First-principles data

rhodium aluminide (RhAl) (No. 221), F substituting for Al | RPBE + defect scattering theory (remark: not checked against measurements; may not be converged with the cell's size) | residual resistivity per atomic percent in the dilute limit 9.78 μΩ cm per at.%
gaseous SiHBrI2, name: bromodiiodosilane | ωB97X-D3(BJ) | Hirshfeld atomic charge of Si 0.22 e | Hirshfeld atomic charge of H -0.05 e | Hirshfeld atomic charge of Br -0.08 e | Hirshfeld charge q(I) per atom -0.04 e
bulk SiGe (F-43m) in which 3.7% of the germanium sites are occupied by boron (impurity density 8.7×10²⁰ cm⁻³), ordered alloy, periodic array of neutral dopants, at the undoped r2SCAN lattice, no spin-orbit coupling | TASK on r2SCAN geometries (remark: the same calculation in HSE06 missed its lab check) | conductivity effective mass of the undoped host with the same number of holes in the rigid-band model 0.301 m₀ | unscreened ħω_p (undoped host, rigid bands, same hole concentration) 1.99 eV
the gas-phase reaction SOCl2 → SCl2 + O | a collision-limit estimate on PBE0-D3(BJ) (remark: not checked against measurements) | upper bound on log10(k∞/s⁻¹) at 200 °C -30.2 | upper bound on log10(k∞/s⁻¹) at 300 °C -22.0 | upper bound on log10(k∞/s⁻¹) at 400 °C -16.2
[Ge(HO$_{2}$)(OH)$_{4}$]⁻ dissolved in water, trigonal bipyramidal, singlet, ligand bound by 1 O, protonated at O; ligand, in any protonation state: peroxide | B3LYP-D4/C-PCM with no outer waters | bond distance R(Ge–O) to the ligand 1.954 Å | shortest germanium–hydroxide bond length 1.817 Å | length of the longest germanium–hydroxide bond 1.860 Å
gas-phase dissociative electron attachment e⁻ + Ru(allyl)Br(CO) → Ru(allyl)Br⁻ + CO | r2SCAN-D4//ωB97X-D3(BJ) (remark: not checked against measurements) | 0 K thermochemical limit for the reaction 0.70 eV
COH(a) → OH(a) + C(a), Ti$_{5}$Si$_{3}$(0001), Si/Ti termination | r2SCAN+rVV10//rev-vdW-DF2 (remark: not checked against measurements; run without spin, with rev-vdW-DF2's change with spin added; the program warned about an electronic state) | reaction energy with each species adsorbed separately -2.50 eV
transition state for gas-phase ligand exchange between TaI$_{5}$ and Si$_{2}$H$_{6}$ to give TaHI$_{4}$ and SiH$_{3}$SiH$_{2}$I, singlet path | ωB97X-D3(BJ) | absolute frequency of the imaginary mode 145 cm^-1 | bond length d_Ta–Si of the additional bond between the two reacting species 3.34 Å | Mayer bond order (MBO) of the additional Ta–Si bond linking the reactants 0.18 | Hirshfeld fragment charge (first reactant) 0.07 e
single-layer MoS$_{2}$ with an amorphous Al$_{2}$O$_{3}$ overlayer, O atom (bonded to 1 H at 0.95 Å and 2 Al at 1.77 to 1.98 Å; 3.0 Å from the defect's centre; 2.2 Å into the amorphous Al2O3 from the interface) at an O dangling bond (backed by one Al) with F in place of the O (charge 0; 0.8 Å into the amorphous Al2O3 from the interface) in a stack | PBEsol ΔSCF on HSE06+D3(BJ) geometries (remark: atoms' shifts narrowly missed their lab check; one small model of the interface) | ΔBE(O 1s) vs. the interior mean of defect-free amorphous Al$_{2}$O$_{3}$ 1.48 eV | O 1s core-level shift in the initial-state approximation, relative to the average for atoms inside the amorphous Al$_{2}$O$_{3}$ in the absence of the defect 0.94 eV | core-hole screening part of the oxygen 1s XPS peak shift from the mean position inside the defect-free amorphous Al$_{2}$O$_{3}$ layer 0.54 eV
amorphous InGaZnO_x (In/Ga/Zn molar ratio 1/3/2), O atom (bonded to 1 In, 1 Ga and 1 Zn; 3.07 Å from the defect) at an O vacancy holding one H (charge -1; as H on metal; the missing O was bonded to 1 In and 2 Ga; nearest metals Ga at 1.5 Å, Ga at 1.7 Å, In at 2.7 Å, Zn at 3.1 Å and In at 3.5 Å) | r²SCAN (remark: not checked against measurements; a learned potential made the glass; metals trap two of the electrons, and in HSE06 such forms are almost never as stable as charge +1; without the cell's charged background, about 0.2 eV higher per unit of positive charge; with the core hole its sign may differ) | initial-state chemical shift of the O 1s binding energy from its mean in the defect-free film -0.18 eV | initial-state oxygen 1s core-electron binding energy minus that of the same atom without the defect 0.08 eV
iridium (Ir) (No. 225), isolated 0.77 nm thick (100) slab, 4 atomic layers, with 6.7 F atoms/nm² adsorbed in an ordered layer on the top face | r²SCAN | optimized spacing between layers 1 and 2, counted from the top surface 1.870 Å | optimized spacing between layers 2 and 3, counted from the top surface 1.955 Å | optimized spacing between layers 3 and 4, counted from the top surface 1.824 Å
the gas-phase dissociation SiCl2(OSiH3) → SiCl2 + SiH3O | B2GP-PLYP-D3(BJ)//ωB97X-D3(BJ) (remark: not checked against measurements) | dissociation energy at 0 K 3.92 eV
the first intermediate in the aqueous cleavage of the Si-N bond of Si(OSiH3)3-NHSiH3 (a cluster model of silicon oxynitride) by water, 3 further explicit waters, in pure water, associative path; at this point: adduct | ωB97M-V/SMD//B3LYP-D4 | WBI(Si–N_leaving) 0.75 | central Si atomic charge (IAO) 1.82 e | leaving-nitrogen IAO charge -1.16 e
gaseous GeMe3(OCH2CF3), name: trimethyl(2,2,2-trifluoroethoxy)germane | ωB97M-V//ωB97X-D3(BJ) (remark: not checked against measurements; the ion is at best metastable; a dipole-bound anion wouldn't show in this basis) | adiabatic electron affinity E$_{ea}$ -0.73 eV
gaseous N2F4⁻, doublet, in loosely held pieces, anion of: tetrafluorohydrazine | ωB97X-D3(BJ) | zero-point vibrational energy (ZPVE) 0.393 eV | lowest harmonic vibrational frequency 106 cm^-1 | maximum harmonic vibrational wavenumber 1330 cm^-1
reaction CH$_{2}$CH(a) → CH$_{2}$C(a) + H(a) on PtSi(011), Si termination, b < a < c axis convention | rev-vdW-DF2 | C–H distance in the transition state, breaking bond 1.91 Å | magnitude of the TS imaginary frequency with the slab atoms held fixed 980 cm^-1 | net adsorbate charge at the transition state from Bader analysis -1.15 e | ZPVE correction to the forward barrier height -0.21 eV